Simulation summary

At the r²SCAN level, NbRhZn (P-62m, #189) (remark: metallic, and in good metals electrons carry most of the heat) shows a bulk modulus divided by modulus of rigidity of 3.24, a longitudinal sound velocity of 5.38 km/s, a sound velocity v_T (shear mode) of 2.52 km/s, an average sound speed v_avg of 2.83 km/s, a characteristic Debye temperature Θ of 342 K and a minimum lattice thermal conductivity κ_min of 0.95 W m⁻¹ K⁻¹.